Computed values

Crystal & Case & Theory & Remark & Average H–Si bond length (2 bonds of the defect H, 64-site supercell, single k-point) [Å] \\
\hline
diamond cubic silicon & interstitial H atom complexed with an interstitial Fe atom (Hᵢ–Feᵢ), charge state +2, Cs symmetry & HSE06 at r2SCAN's lattice & further local modes may be missing & 1.589 \\